DFT results

Calculations on the (101) surface plane of Sc2Te3 (scandium(III) telluride) (C2/c, monoclinic) with the study of adsorption in HSE06+D4 (starting from r2SCAN's structures) yield a ΔE_ads(CO) at the HSE06-D4 level of -0.80 eV.